[DFT (r2SCAN)] ScAl7N8 in Cm, Ba on Sc's site, an ordered alloy (remark: this charge state isn't settled): nearest-neighbour distance dNN of Ba (neighbour: N), charge +3 = 2.36 angstrom, Ba dopant offset from the lattice site at q = +3 = 0.06 angstrom